First-principles data

formula & symmetry & case & lab value & method & remark & result \\
\hline
Ge$_{2}$PdRuSr & F222, orthorhombic & - & - & DFT (r2SCAN) & - & DOS within ~0.4 eV of E$_{F}$ 0.370 states/eV per atom \\
Nb5Ir & P2/m & - & - & DFT-PBEsol & - & DOS within ~0.4 eV of E$_{F}$ 0.766 states/eV per atom \\
GaAl7N4Sb4 & R3m & - & - & r2SCAN+D3(BJ)-ATM & - & DOS within ~0.4 eV of E$_{F}$ 0.266 states/eV per atom \\
AsLa$_{6}$P$_{3}$Se$_{2}$ & C2, monoclinic & +2.4% (100) biaxial strain, out-of-plane dimension fixed & - & r2SCAN+SOC & - & DOS within ~0.4 eV of E$_{F}$ 0.356 states/eV per atom; E$_{strained}$ − E$_{unstrained}$ 16.41 meV/atom; average in-plane normal stress (+ tensile, − compressive) 3.682 GPa \\
AuGaInTi & Pmmm, orthorhombic & - & - & DFT-PBEsol & - & DOS within ~0.4 eV of E$_{F}$ 0.511 states/eV per atom; maximum zone-centre phonon frequency ω$_{max}$ of the modelled cell 239.8 1/cm; mixing enthalpy with respect to P4/mmm TiAuIn$_{2}$ and P4/mmm TiAuGa$_{2}$ 27.88 meV/atom \\
AsAuBa & P-6m2, hexagonal & - & - & hybrid DFT (HSE06) & - & DOS within ~0.4 eV of E$_{F}$ 0.089 states/eV per atom \\
L12 Ni3Fe & Pm-3m & - & ordered moment = 3.1 μB (single crystal, for Fe, 300 K, atomically ordered, neutron scattering) & r2SCAN+rVV10 & - & DOS within ~0.4 eV of E$_{F}$ 0.603 states/eV per atom; spin polarization around the Fermi energy -57.04 %; highest spin moment of any atom 3.200 μB \\
Nb4Se3S5 & Cm & - & - & HSE06+D3(BJ) & - & DOS within ~0.4 eV of E$_{F}$ 0.398 states/eV per atom \\
TiSi4TaC6 & P3m1 & +2.4% biaxial strain in the (10-10) plane & - & DFT (LDA) & doubtful: the average over energy may be far from the value at the Fermi level itself, and can even change the other way & DOS within ~0.4 eV of E$_{F}$ 0.193 states/eV per atom \\
Al$_{4}$Ru$_{2}$ScTi$_{5}$ & I4mm, tetragonal & - & - & DFT (r2SCAN) & - & DOS within ~0.4 eV of E$_{F}$ 0.800 states/eV per atom; maximum zone-centre phonon frequency ω$_{max}$ of the modelled cell 351.4 1/cm; mixing enthalpy with respect to P4/mmm Sc$_{3}$RuAl$_{2}$ and P4/mmm Ti$_{3}$RuAl$_{2}$ 18.12 meV/atom \\
MoSe$_{8}$TiW$_{2}$ & Pmm2, orthorhombic & [010], [100] shear strain component = +1.5% & - & MS-B86bl & - & DOS within ~0.4 eV of E$_{F}$ 0.321 states/eV per atom \\
NRu$_{2}$ & Pnnm, orthorhombic & fixed Ru$_{2}$C cell & - & hybrid DFT (HSE06) & - & DOS within ~0.4 eV of E$_{F}$ 0.595 states/eV per atom; maximum zone-centre phonon frequency ω$_{max}$ of the modelled cell 635.5 1/cm \\
FePt2Ni & Cmmm & - & - & hybrid DFT (HSE06) & - & DOS within ~0.4 eV of E$_{F}$ 0.306 states/eV per atom; spin polarization around the Fermi energy -42.82 %; highest spin moment of any atom 3.747 μB \\
AlGa$_{3}$Ge$_{4}$Pt$_{4}$ & P-43m, cubic & - & - & AM05 & - & DOS within ~0.4 eV of E$_{F}$ 0.309 states/eV per atom; mixing enthalpy with respect to F-43m PtAlGe and F-43m PtGaGe 0.280 meV/atom \\
Zn2Al & Cmcm & - & - & hybrid DFT (HSE06) & - & DOS within ~0.4 eV of E$_{F}$ 0.230 states/eV per atom \\
In2Al5As4Bi3 & R3m & on the lattice of In2Al5As4Sb3 & - & SCAN+rVV10 & - & DOS within ~0.4 eV of E$_{F}$ 0.083 states/eV per atom \\